First-principles data

Calculations on a neutral C vacancy in V2GaC (P63/mmc) (C-rich) with r2SCAN yield a unrelaxed formation energy of 2.53 eV and a change of net moment of 0.0 μB.